Calculations on the reaction SiH3CH3(g) + H* → SiH2CH3* + H2(g) (exchange with a surface group; the two bonds swap partners) at a surface Si atom on H-covered Si(001)-2×1 (2.36 nm² cell) with r2SCAN+rVV10 yield a length of the new Si-Si bond in the product of 2.35 Å.